First-principles data

Formula & Space group & Case & Method & Remark & Result \\
\hline
B2NAs & R3m & keeping the B2NP lattice & DFT (r2SCAN) & - & electronic density of states near the Fermi level (within about 0.2 eV) 0.057 states/eV per atom \\
HfSeTe & P3m1 & +1.2% [11-20] uniaxial strain & DFT (LDA) & - & electronic density of states near the Fermi level (within about 0.2 eV) 0.234 states/eV per atom \\
Pd2ZrSr & P4/mmm & ε_biax = -0.5% in the (001) plane & hybrid DFT (HSE06) & - & electronic density of states near the Fermi level (within about 0.2 eV) 0.545 states/eV per atom; average electron speed at the Fermi level 4.710 10⁵ m/s; strain energy per atom 0.611 meV atom⁻¹; mean in-plane stress σ_∥ (positive = tensile) -0.849 GPa \\
Hf4PtCu & P4/mmm & - & BLYP & - & electronic density of states near the Fermi level (within about 0.2 eV) 0.601 states/eV per atom \\
Bi2CoO6 & P-31m & +1.6% [0001] uniaxial strain & r2SCAN+rVV10 & - & electronic density of states near the Fermi level (within about 0.2 eV) 0.274 states/eV per atom; spin polarisation in the vicinity of the Fermi level -93.99 %; maximum site-projected spin moment 2.707 μ_B; strain energy per atom 1.008 meV atom⁻¹; uniaxial stress (tension positive) 1.682 GPa \\
SnPd2Ba & R-3m & - & hybrid DFT (HSE06) & - & electronic density of states near the Fermi level (within about 0.2 eV) 0.527 states/eV per atom; average electron speed at the Fermi level 6.446 10⁵ m/s \\
ZnCo & Pm-3m & - & LAK & - & electronic density of states near the Fermi level (within about 0.2 eV) 1.518 states/eV per atom; average electron speed at the Fermi level 2.732 10⁵ m/s; spin polarisation in the vicinity of the Fermi level -81.35 % \\
VRuIrGa & F-43m & at 3 GPa & DFT (PBEsol) & - & electronic density of states near the Fermi level (within about 0.2 eV) 0.983 states/eV per atom; average electron speed at the Fermi level 1.646 10⁵ m/s; spin polarisation in the vicinity of the Fermi level 75.54 %; maximum site-projected spin moment 0.905 μ_B \\
TiAu3In2 & P4/mmm & - & TM & - & electronic density of states near the Fermi level (within about 0.2 eV) 0.410 states/eV per atom; spin polarisation in the vicinity of the Fermi level 16.37 %; maximum site-projected spin moment 0.655 μ_B \\
γ-AlTi & - & - & BEEF-vdW & - & electronic density of states near the Fermi level (within about 0.2 eV) 0.922 states/eV per atom; average electron speed at the Fermi level 3.607 10⁵ m/s \\
Sc2PBi & P63/mmc & pressure: 0.5 GPa & DFT (LDA) & - & electronic density of states near the Fermi level (within about 0.2 eV) 0.534 states/eV per atom \\
AlGa2CdLa & I-4m2 & - & hybrid DFT (HSE06) & - & electronic density of states near the Fermi level (within about 0.2 eV) 0.373 states/eV per atom \\
PtIr2Cu3 & P-6m2 & +2.25% biaxial strain in the (0001) plane, other dimensions held & DFT (PBEsol) & - & electronic density of states near the Fermi level (within about 0.2 eV) 1.202 states/eV per atom; strain energy per atom 25.07 meV atom⁻¹; mean in-plane stress σ_∥ (positive = tensile) 12.48 GPa \\
RhMo3 & P63/mmc & - & HISS+SOC & - & electronic density of states near the Fermi level (within about 0.2 eV) 0.945 states/eV per atom \\
V2RhC & R-3m & - & DFT (LDA) & - & electronic density of states near the Fermi level (within about 0.2 eV) 0.804 states/eV per atom; average electron speed at the Fermi level 3.304 10⁵ m/s \\
SnPb3Ge4 & P3m1 & - & DFT (PBEsol) & - & electronic density of states near the Fermi level (within about 0.2 eV) 0.276 states/eV per atom \\
Zn2AgCa2 & Immm & - & DFT (PBEsol) & - & electronic density of states near the Fermi level (within about 0.2 eV) 0.586 states/eV per atom; isotropic shear modulus μ (Hill approximation) 22.14 GPa; VRH-averaged elastic modulus E 57.54 GPa; Drude ħω_p (rms average over x, y and z) 5.084 eV; ρ × λ (directional average) 12.51 10⁻¹⁶ Ω m²; Hill-averaged Poisson ratio 0.300 \\
D022 NbPd3 & I4/mmm & - & r2SCAN+SOC & - & electronic density of states near the Fermi level (within about 0.2 eV) 0.453 states/eV per atom; average electron speed at the Fermi level 4.729 10⁵ m/s \\
Ga2Ir & Immm & - & r2SCAN+SOC & - & electronic density of states near the Fermi level (within about 0.2 eV) 0.204 states/eV per atom; average electron speed at the Fermi level 7.518 10⁵ m/s \\
CoMn3 & Pm-3m & keeping the Mn3Ir lattice & DFT (PBEsol) & - & electronic density of states near the Fermi level (within about 0.2 eV) 1.561 states/eV per atom; average electron speed at the Fermi level 2.633 10⁵ m/s; spin polarisation in the vicinity of the Fermi level 18.51 %; maximum site-projected spin moment 0.338 μ_B \\
Ta4SbC2As & P-6m2 & - & WC & - & electronic density of states near the Fermi level (within about 0.2 eV) 0.403 states/eV per atom \\
Cu2Pt & Cmcm & - & DFT (PBEsol) & - & electronic density of states near the Fermi level (within about 0.2 eV) 0.372 states/eV per atom \\
FrPtH2 & Cmcm & - & r2SCAN+D3(BJ) & doubtful: the k-mesh, or the interpolation on it, may be too coarse & electronic density of states near the Fermi level (within about 0.2 eV) 0.129 states/eV per atom \\
Ru2LaSi2N & I4/mmm & -3% [110] uniaxial strain & hybrid DFT (HSE06) & - & electronic density of states near the Fermi level (within about 0.2 eV) 0.165 states/eV per atom; strain energy per atom 10.32 meV atom⁻¹; uniaxial stress (tension positive) -6.970 GPa \\
RhIrY2 & Fm-3m & - & DFT (r2SCAN) & - & electronic density of states near the Fermi level (within about 0.2 eV) 0.397 states/eV per atom; average electron speed at the Fermi level 4.844 10⁵ m/s; Drude ħω_p (rms average over x, y and z) 3.965 eV; ρ × λ (directional average) 19.01 10⁻¹⁶ Ω m² \\
La4Ag3Zn & P4/mmm & at 4 GPa & DFT (LDA) & - & electronic density of states near the Fermi level (within about 0.2 eV) 1.028 states/eV per atom \\
AlZn3 & P63/mmc & - & DFT (r2SCAN) & - & electronic density of states near the Fermi level (within about 0.2 eV) 0.280 states/eV per atom \\
Cu3Ru & Pm-3m & - & r2SCAN+rVV10 & doubtful & electronic density of states near the Fermi level (within about 0.2 eV) 0.804 states/eV per atom; average electron speed at the Fermi level 3.034 10⁵ m/s \\
WTiHf & Imma & - & DFT (PBEsol) & - & electronic density of states near the Fermi level (within about 0.2 eV) 1.534 states/eV per atom; isotropic shear modulus μ (Hill approximation) 37.49 GPa; VRH-averaged elastic modulus E 104.6 GPa; Drude ħω_p (rms average over x, y and z) 3.491 eV; ρ × λ (directional average) 10.77 10⁻¹⁶ Ω m²; Hill-averaged Poisson ratio 0.395 \\
ZnNiRhSc & F-43m & - & DFT (r2SCAN) & - & electronic density of states near the Fermi level (within about 0.2 eV) 0.515 states/eV per atom; average electron speed at the Fermi level 3.447 10⁵ m/s \\
Al2TaTi & Pmmm & - & DFT (LDA) & - & electronic density of states near the Fermi level (within about 0.2 eV) 0.627 states/eV per atom; average electron speed at the Fermi level 4.251 10⁵ m/s \\
beta-Sn & - & -3% [110] uniaxial strain & DFT (PBEsol) & - & electronic density of states near the Fermi level (within about 0.2 eV) 0.465 states/eV per atom; average electron speed at the Fermi level 12.85 10⁵ m/s; Drude ħω_p (rms average over x, y and z) 9.118 eV; ρ × λ (directional average) 8.317 10⁻¹⁶ Ω m²; strain energy per atom 4.896 meV atom⁻¹; uniaxial stress (tension positive) -2.121 GPa \\